DFT results

Q: What does rev-vdW-DF2 with HSE06 band edges give for an Er substitutional on Al in ordered Ga0.75Al0.25P (#215) (an ordered alloy, with the pure elements as reservoirs) (remark: the guest's 4f shell is frozen; not checked against measurements)?
A: The E_form (EF at midgap) is 0.58 eV and the defect charge state q (EF at midgap) is 0.00 e.

Task: estimate the r2SCAN+rVV10 result for the reaction O(surface) + H2S(g) → S(surface) + H2O(g) on initially bare (100) surface of MgO after O→S exchange of 8.5 per nm² (1.41 nm² cell) (remark: not checked against measurements; a rebuilt layer, which a real surface needn't reach).
Answer: mean reaction energy between zero coverage and this coverage 0.83 eV and mean ΔE_rxn from 5.7 nm⁻² up to this coverage 1.03 eV

Task: estimate the LC-ωPBE-D3(BJ)/SMD//B3LYP-D4 result for the aqueous cleavage of the Ge-Ge bond of GeH2-Ge on an edge of a ten-atom cage cut from germanium and capped with H, as on a (100) face (a cluster model of germanium) by HF (3 further explicit waters, etchant at 1 mol/L, direct path with no adduct) (remark: this method missed its lab check).
Answer: ΔG of the reactant complex vs. separated reactants (25 °C) 21.6 kJ mol⁻¹, Gibbs energy at 25 °C of the activated complex (forming Ge···F, breaking Ge···Ge, transfer of 4 H) minus that of the isolated reactants 176.5 kJ mol⁻¹ and G(product complex) − G(separated reactants) at 25 °C 44.1 kJ mol⁻¹

Q: What does rev-vdW-DF2 give for the reaction SiCl4* → SiCl3* + Cl* on Ru/Si-terminated CsCl-type RuSi(110) precovered with 6.2 Cl per nm² (0.97 nm² cell) (remark: this method missed its lab check on clean surfaces' barriers; the search may have missed a lower arrangement of the layer; DFT didn't follow the whole path)?
A: The Ea from the adsorbed reactant is 1.60 eV and the apparent activation barrier, referenced to the gas-phase reactant is 1.27 eV.

Q: What does RPBE on r2SCAN geometries give for one impact of a neutral 25 eV Ne atom on pristine Si(100) in the p(2×2) asymmetric-dimer structure (incident along the normal, on a line that passes 1.79 Å from Si at the top and 0.84 Å from Si 1.4 Å below the top, slab at 0 K, at the moment of the greatest force on the projectile) (remark: not checked against measurements; one trajectory, not a mean)?
A: The E_pot relative to the resting slab plus the isolated projectile is 9.03 eV.

Q: What does HSE06 + one-dimensional multiphonon theory give for an Ag substitutional on In in cubic InP (#216) (net spin 1 μB at charge -1 and 0 μB at charge -2) (remark: other routes probably dominate; such values missed their lab check badly, and real capture can be far faster)?
A: The direct MPE electron capture cross section at 300 K (initial charge -1) is 5.6e-24 cm², the direct MPE electron capture cross section at 450 K (initial charge -1) is 2.8e-22 cm², the direct multiphonon electron capture coefficient at 300 K for the defect in charge state -1 is 2.3e-16 cm³/s and the thermal activation energy of σn near 300 K, electron capture at q = -1 is 0.26 eV.

Q: What does HISS give for oxygen vacancy near the a-La2O3/a-HfO2 interface (5.7 Å into the amorphous La2O3 from interface 1, at a site bonded to 4 La) (remark: one site in one model; a metastable level in HSE06; the glass itself may hold the carrier; the defect moves or rebonds away from this site; not converged with the cell's size; a lower structure may be missing; the same calculation in HSE06 missed its lab check)?
A: The (+2/0) charge transition level above the a-La2O3 VBM is 4.68 eV.

Task: estimate the HISS result for the oxygen vacancy with an added chlorine atom near the interface of orthorhombic Hf0.5Zr0.5O2(100) deposited on amorphous Al2O3 (0.0 Å into the amorphous Al2O3 from interface 1) (remark: one site in one model; a lower structure may be missing; not checked against measurements).
Answer: energy gain on capture of a free Cl atom (positive if bound) without change of the charge state +2 0.07 eV, binding energy (positive if bound) relative to a free Cl atom (Fermi level at the VBM of orthorhombic Hf0.5Zr0.5O2) 1.12 eV and binding energy (positive if bound) relative to a free Cl atom (Fermi level at mid-gap of orthorhombic Hf0.5Zr0.5O2) 1.30 eV

Q: What does PBE0-D3(BJ)/SMD//B3LYP-D4 with no outer waters and a literature proton hydration energy give for the aqueous [WO2F3(H2O)]⁻/[WOF3(OH)2]²⁻ couple (remark: the same calculation in ωB97M-V/SMD missed its lab check; the method's mean absolute error on like measurements is 0.38 V)?
A: The standard reduction potential on the SHE scale is -1.11 V.

Task: estimate the r2SCAN meta-GGA result for a freestanding 0.64 nm thick membrane with (111) surface orientation, made of TaC (#225) (5 atomic layers, both faces Ta-terminated, 300 K, current along [10-1]) (remark: not checked against measurements).
Answer: ballistic conductance per unit width at E − EF = -0.2 eV 8.18 G₀/nm, ballistic conductance per unit width at E − EF = -0.1 eV 7.01 G₀/nm, ballistic conductance per unit width at E − EF = +0.1 eV 5.96 G₀/nm and ballistic conductance per unit width at E − EF = +0.2 eV 5.80 G₀/nm

Q: What does r2SCAN+rVV10 give for a bilayer of GaSe-type Ga2SSe (S-Ga-Ga-Se from the bottom) on ZrS2 in AbC BaaB stacking (sites lettered from the bottom, anions in capitals, strained to a common lattice) (remark: not checked against measurements)?
A: The calculated band gap is 0.96 eV.

Task: estimate the DD-RSH-CAM result for interstitial Pd in zinc-blende GaP (F-43m) (remark: a lower state may be missing; a further charge may be stable; a charge may not be stable; this method missed its lab check).
Answer: only thermodynamically stable charge state 0.00 e

Task: estimate the HISS result for Mg on Ga's site near the interface of Si3N4 on the polar faces of GaN (0.9 Å into the GaN from interface 1, the Ga face, (0001), of GaN against Si3N4) (remark: one site in one model; the same calculation in HSE06 missed its lab check).
Answer: 0/-1 trap level above the GaN valence band edge 1.39 eV

Task: estimate the r2SCAN+rVV10 result for interstitial Cl in GeAsSe (Pnna) (remark: the spin is unsure; a lower state may be missing; this charge state isn't settled).
Answer: Cl site-projected magnetic moment inside the PAW augmentation sphere, defect charge 0 0.29 μ_B

Q: What does r2SCAN on HSE06 geometries give for a La substitutional on Zr paired with a Ta substitutional on Zr in monoclinic ZrO2 (charge +1, spin 1/2, about C1 symmetry, nucleus: O with 1 Ta at 2.02 Å, 1 Zr at 2.08 Å, 1 O at 2.09 Å and 1 La at 2.40 Å, 2.09 Å from the atom with the most spin) (remark: a lower, rearranged state exists)?
A: The eQV_zz/h at the ¹⁷O nucleus is -5.60 MHz and the atomic spin population (Voronoi partitioning) is 0.380 electrons.

Q: What does HSE06 hybrid DFT give for Mo on Ti's site in tetragonal SrTiO3 (I4/mcm) (net spin 0 μB at charge +2 and 1 μB at charge +1) (remark: depends on the cell's size; may include a distortion of the host itself; such values missed their lab check)?
A: The emission bandwidth at 0 K for hole capture by a center of charge +1 is 0.57 eV.